{"compound": "dissociation of adsorbed CH₃N(CH₃)CH₂CHN(CH₃)CH₃ into adsorbed CH₃N(CH₃)CH₂CHN(CH₂)CH₃ and H on the Al/Co-terminated CoAl(110) surface", "method": "RPBE//rev-vdW-DF2", "remark": "not checked against measurements", "ΔE_rxn (species adsorbed separately) [eV]": -0.41}
{"compound": "reaction Cu(dmap)2* → Cu(dmap)* + dmap* on Al-terminated θ-CuAl2(001) precovered with 15.9 Al per nm²", "system": "1.83 nm² cell, dmap: 1-dimethylamino-2-propoxide", "method": "optB88-vdW//rev-vdW-DF2", "remark": "the same calculation in rev-vdW-DF2 missed its lab check on clean surfaces' barriers; the surface itself rearranges", "apparent activation energy relative to the gas-phase reactant [eV]": -4.49, "change in transition-state energy from the clean surface, with both energies relative to the gas [eV]": 0.26}
{"compound": "6-atom W cluster on a single sheet of h-BN", "system": "unreacted with the surface", "method": "r2SCAN+rVV10", "remark": "this method missed its lab check", "energy of the heaped or upright form less the flat-lying form [eV]": -3.19}
{"compound": "cyclo[CH(SiH₂)CHCHCHCH]* -> (Cp)* + SiH₂* on Co/Si-terminated CoSi(100)", "method": "harmonic transition-state theory on optB88-vdW//rev-vdW-DF2", "remark": "the same calculation in rev-vdW-DF2 missed its lab check on barriers", "log10 of the rate constant of the forward reaction in s⁻¹ at 200 °C": 5.7, "log10 of the rate constant of the forward reaction in s⁻¹ at 300 °C": 7.1, "log10 of the rate constant of the forward reaction in s⁻¹ at 400 °C": 8.1, "log10 of the site-normalized backward rate constant in s⁻¹ at unit coverages, 300 °C": 8.9}
{"compound": "β-trisilicon tetranitride", "system": "Na_{Si}", "method": "r2SCAN with HSE06 band edges", "remark": "the host's gap may be too narrow", "charge-state transition level (0/−1) referenced to the VBM [eV]": 1.28, "charge-state transition level (0/−1) under the CBM [eV]": 4.49, "charge-state transition level (−1/−2) referenced to the VBM [eV]": 1.86, "charge-state transition level (−1/−2) under the CBM [eV]": 3.91}
{"compound": "adsorbed CH₃CH on the Si-terminated (011) surface of MnP-type RhSi (axis convention b < a < c)", "method": "rev-vdW-DF2", "Bader charge on the adsorbate (net) [e]": -0.74, "change in work function due to adsorption of one adsorbate per 1.58 nm² [eV]": -0.17, "highest harmonic vibrational frequency of the adsorbate [cm-1]": 2986}
{"compound": "the 180° domain wall on (100) in polar orthorhombic (Pca21) Zr0.75Hf0.25O2", "system": "with the tetragonal pattern reversed and the polar layers in register, cations ordered with one Hf in each 12-atom cell", "method": "r2SCAN+rVV10", "remark": "not checked against measurements", "calculated band gap (of a single domain, on the supercell's k-mesh) [eV]": 4.48, "calculated band gap (with the walls, on the supercell's k-mesh) [eV]": 4.26, "valence band maximum referenced to the monodomain VBM [eV]": 0.14, "CBO relative to a single domain [eV]": -0.07}
{"compound": "amorphous SiC:H with a hydrogen content of 42 at.% (simulation cell Si₄₀C₄₄H₆₀)", "system": "reaction Si-Si + H2 → Si-H + H-Si of one molecule with one Si-Si bond, at one 2.28 Å bond picked as typical, with the attacked Si bonded to 2 C and 2 Si, and the leaving Si to 3 C and 1 Si at angles of 103°, 112° and 117° to the bond", "method": "r2SCAN on r2SCAN+rVV10 geometries", "remark": "the same calculation in r2SCAN+rVV10 missed its lab check on reaction energies; the glass is a bond-switching model", "product-state energy with the free molecule plus empty glass as the zero of energy (negative = more stable) [eV]": 1.00}
{"compound": "interstitial O near the a-HfO₂/a-In₃GaZn₂O₈ interface", "system": "2.8 Å into the amorphous HfO2 from interface 1, bonded to 3 Hf + 1 O at charge +2, bonded to 3 Hf at charge -2", "method": "hybrid DFT (HSE06)", "remark": "one site in one model; the defect moves or rebonds away from this site", "net spin magnetic moment in charge state +2 [Bohr magnetons]": 0.00, "shortest bond distance from the O atom, to a neighboring O, charge state +2 [Å]": 1.495, "IAO charge of the O atom, charge state +2 [e]": -0.42}
{"compound": "pseudomorphic Re on Al(111)", "system": "2 monolayers", "method": "r2SCAN+rVV10", "electronic work function (EWF) [eV]": 5.09, "d_min between first-ML atoms and substrate Al [Å]": 2.70, "layer-resolved Hirshfeld spin moment per atom of the top layer, absolute value [Bohr magnetons]": 0.00, "first moment of the top layer's d-projected DOS relative to E_F [eV]": -0.48}
{"compound": "gas-phase oxidative addition CoCp(CO) + N2H4 → Co(NH2)2Cp(CO)", "method": "PW6B95-D3(BJ) on a saddle from the learned potential OrbMol-v2", "remark": "not checked against measurements; DFT didn't confirm this saddle", "singlet transition-state energy without ZPE relative to the free reactants [kJ mol⁻¹]": 129.8}
{"compound": "monoclinic HfO2", "space_group": "P21/c", "system": "La on Hf's site", "method": "DD-RSH-CAM", "remark": "less sure for a partly filled d or f shell; this method missed its lab check", "charge-state transition level (+1/−1) referenced to the VBM [eV]": 1.64, "charge-state transition level (+1/−1) under the CBM [eV]": 5.15}
{"compound": "otherwise H-covered 2×1 Si(001) under an in-plane strain of +1.5%", "system": "reaction Cl* + H* → HCl(g) (recombinative desorption; both atoms leave one Si atom) with both atoms from the first of two neighbouring top atoms that aren't dimerised (SiH-Cl and SiH-H), 2.44 nm² cell", "method": "r2SCAN+rVV10", "d(H–Cl) at the TS (bond formed) [Å]": 1.45, "TS bond length of the Si–H bond that is cleaved [Å]": 1.80, "TS bond length of the Si–Cl bond that is cleaved [Å]": 2.90, "ν_i(TS), lower bound [cm-1]": 132}
{"compound": "reaction CH₂CHCH₂* + O* → CH₂CHCH* + OH* on the Ni(111) surface", "method": "harmonic transition-state theory on r2SCAN+rVV10//rev-vdW-DF2", "remark": "the same calculation in rev-vdW-DF2 missed its lab check on barriers", "log10 of the forward rate constant in site⁻¹ s⁻¹ at 200 °C and unit coverages": 2.0, "log10 of the forward rate constant in site⁻¹ s⁻¹ at 300 °C and unit coverages": 3.9, "log10 of the forward rate constant in site⁻¹ s⁻¹ at 400 °C and unit coverages": 5.3, "log10 of the site-normalized backward rate constant in s⁻¹ at unit coverages, 300 °C": 4.2}
{"compound": "polar orthorhombic Hf₀.₅Zr₀.₅O₂(001) thin film (space group Pca2_1) with silicon-terminated CoSi₂(001) top and bottom electrodes shorted together", "system": "8 cation planes thick, ordered alloy, fluorite-type CoSi2 strained to fit the film, abrupt single-domain model, polarization counted from cubic fluorite, at the interface that the polarization points toward", "method": "r2SCAN+rVV10", "remark": "not checked against measurements; the electrode is strained by up to 5.1%", "d_int (last cation plane of the film to first plane of the electrode) [Å]": 2.31, "intralayer buckling of the electrode's 1st layer [Å]": 0.07, "Bader charge summed over the near half of the electrode, per interface area [e/nm²]": 1.59, "average net charge on the film's outermost oxygen atoms from Bader analysis [e]": -1.49, "z(outermost O) − z(outermost cations) in the film (z pointing outward) [Å]": 0.62}
{"compound": "trimethylchlorosilane (TMCS) adsorbed on clean W(110)", "system": "coverage 0.88 per nm², intact", "method": "r2SCAN+rVV10", "remark": "at best metastable, as a reacted form is lower in r2SCAN+rVV10", "adsorption-induced deformation energy of the surface [eV]": 0.07, "E_def(adsorbate) [eV]": 0.08, "adsorbate-slab interaction energy, excluding deformation energies [eV]": -0.94, "nonlocal vdW term of the adsorption energy [eV]": -0.46}